Calculated properties

CoNi2Sb8 (space group P-1) / r2SCAN / atomic volume 22.3 Å³ per atom
Mn₇Pd₉ intermetallic (space group I4/mmm), 12 GPa / PBEsol (remark: not the ground state) / density of electronic states g(E) within roughly 0.4 eV on either side of the Fermi level 0.553 states/eV per atom / spin polarization near the Fermi level -13.66 % / largest on-site spin moment 3.796 μ_B
Ti₃C₂N (space group Immm) / GFN1-xTB (tight binding) / Hill-averaged shear modulus GH 132.5 GPa / Young's modulus (Voigt–Reuss–Hill average) 339.8 GPa / νH 0.282 / polycrystalline longitudinal elastic wave velocity vl 9.140 km s⁻¹ / shear sound speed (polycrystalline) 5.035 km s⁻¹ / θD^el 785.6 K
PuNTe (space group P4/nmm) / r2SCAN / net spin moment 1.15 Bohr magnetons per atom